Simulation summary

Compound, Space group, System, Theory, Remark, Result, experiment
Zr₃GeO₈, I-42m, -, r²SCAN, -, highest zone-centre line's slope with pressure 3.24 cm⁻¹ per GPa; highest zone-centre line's Grüneisen parameter 0.92; highest Raman-active line's slope with pressure 3.24 cm⁻¹ per GPa; least Grüneisen parameter of a zone-centre line above 50 cm⁻¹ -0.07; bulk modulus under hydrostatic pressure 217 GPa, -
Ba3V2O8, R-3m, -, r²SCAN+rVV10, -, density 5.25 g/cm³; energy above competing phases -151 meV/atom; cohesive energy 6.22 eV/atom, density 5.14 g/cm³
CuNbO₃F, P-1, -, r²SCAN+U+rVV10, -, largest atomic moment 0.73 μB; magnetisation 0.00 T; lead of parallel spins over the best other order -2 meV per magnetic atom, -
elpasolite K₂NaCrF₆, -, -, r²SCAN+U, -, bulk modulus 52 GPa, -
Sc₅SiTe₄, I4/m, -, r²SCAN+rVV10, the magnetic order is undecided, net moment 0.07 μB per atom, -
Ti₈Al₄CN₃, P-3m1, -, r²SCAN+rVV10, -, bulk modulus 165 GPa, -
AcGaO₃, Pm-3m, -, r²SCAN, -, net moment 0.00 μB per atom, -
Ba3Rh(CN)3, P63/m, -, "derived from AMSET without the carriers' screening of phonons (r²SCAN's bands fitted to HSE06's, with spin-orbit coupling), and from the phonons' Boltzmann equation (r²SCAN)", -, peak figure of merit with holes at 600 K for the lattice scaled from 300 K 0.29, -
Na₂HgF₆, Pnnm, (110) slab, r²SCAN, -, ionization potential 8.80 eV, -
NaGd₂Te₃, C2/m, (131) slab, r²SCAN, -, work function 3.08 eV, -
K₄MgMo₃O₁₂, P-1, -, r²SCAN, -, shear modulus 14 GPa; Young's modulus 35 GPa, -
ThIr₃B₂, P6/mmm, -, PBEsol, -, density 16.79 g/cm³; energy above competing phases -15 meV/atom; states at Fermi level 0.38 per eV per atom, -
cubic pyrochlore scandium pyrogermanate, -, "gap: own, wavelength: 193, thickness: 500", "r²SCAN with independent particles and r²SCAN0's gap, where absorption reaches 1 per μm", "by direct transitions alone, 0.12 eV above the indirect gap", photon energy at which absorption reaches 1 per μm 6.90 eV, -
hashemite (barium chromate), -, no spin, r²SCAN+U, -, energy of formation -2.51 eV per atom, BaCrO4 (Pnma): formation enthalpy -1428 kJ/mol (298 K)
Co4Ni3, P63/m, -, r²SCAN+rVV10, -, energy of formation 0.01 eV per atom, -
Ag₂CdSnSe₂S₂, C2, (100) slab, r²SCAN, -, ionization potential 5.43 eV, -
RbH3P2O6, P-1, -, r²SCAN+rVV10, -, density 2.67 g/cm³; energy above competing phases 45 meV/atom; cohesive energy 4.50 eV/atom, -
CaBi₂Se₄, R-3m, -, r²SCAN+rVV10, -, lattice thermal conductivity along c at 300 K by the Boltzmann equation in r2SCAN 0.93 W/(m K); free path beyond which half of the heat is carried at 300 K by the Boltzmann equation in r2SCAN 24.3 nm; mean lattice thermal conductivity with one isotope of each element at 300 K by the Boltzmann equation in r2SCAN 2.43 W/(m K); share of the heat-carrying phonons' scattering that is by four-phonon collisions at 300 K by the Boltzmann equation in r2SCAN 7.5 %, -
YAlGeO₅, Pbam, (201) slab, r²SCAN, -, ionization potential 6.98 eV, -
alpha-cesium monoantimonide, -, "temperature: 600, carriers: holes, doping: 19", r²SCAN, -, "ratio of the best axis's peak power factor with holes at 600 K by AMSET to the worst axis's at that doping 14.9; peak figure of merit with holes at 600 K for an assumed lattice 0.25; holes' deformation potential 0.9 eV; electronic permittivity, as AMSET was given it 6.8; static permittivity, as AMSET was given it 10.4; polar phonon's effective energy 8 meV", -
1T-HfTe2, P-3m1, -, r²SCAN+D4, -, shear modulus 19 GPa; Young's modulus 44 GPa, -
Sc₆Mg₃O, R-3m, -, r²SCAN, -, volume 21.4 Å³ per atom, -
Sr₂Sc₂O₅, Cmce, -, "r²SCAN with the gap of HSE06, with independent particles", -, highest principal long-wave refractive index 2.03; energy of the single oscillator that stands for its dispersion 9.4 eV, -
HoIr₃Ge₇, R-3c, -, r²SCAN, -, width of the hyperbolic range of photon energy 0.00 eV; chroma C* 0.0; lightness L* 76; redness a* 0.00; yellowness b* 0.0; share of sunlight that a flat surface absorbs 49 %, -
Al₂GeSe, Pna2₁, temperature: 300, Boltzmann equation in r²SCAN, -, "mean lattice thermal conductivity in r2SCAN at 300 K 18.87 W/(m K); lattice thermal conductivity in its worst direction at 300 K by the Boltzmann equation in r2SCAN 17.93 W/(m K); ratio of the best direction's lattice thermal conductivity to the worst's at 300 K by the Boltzmann equation in r2SCAN 1.10; mean width of the phonons, as a share of their frequency, in r2SCAN at 300 K 0.7 %; share of the lattice thermal conductivity that is tunnelling between modes at 300 K by the Boltzmann equation in r2SCAN 0.96 %", -
In₄GeS₄, Pa-3, -, r²SCAN+rVV10, -, lattice thermal conductivity in its best direction at 300 K by the Boltzmann equation in r2SCAN 3.90 W/(m K), -
LiHfAu₄, C2/m, (11-2) slab, r²SCAN, -, surface energy 1.06 J/m², -
CsHoTe₂, P6₃/mmc, (10-12) slab, r²SCAN+rVV10, -, surface energy 0.47 J/m², -
Zn₂TeO₅, Pna2₁, -, r²SCAN, -, net moment 0.00 μB per atom, -
Pr₅Ir₂O₁₂, C2/m, -, r²SCAN, -, energy of formation -2.72 eV per atom, -
MgZn₄Te₅, P3m1, -, DD-r²SCANH with spin-orbit coupling, -, excess of the least direct gap over the band gap by DD-r2SCANH 0.00 eV, -
NbSi, Pnma, -, r²SCAN, -, bulk modulus 197 GPa, -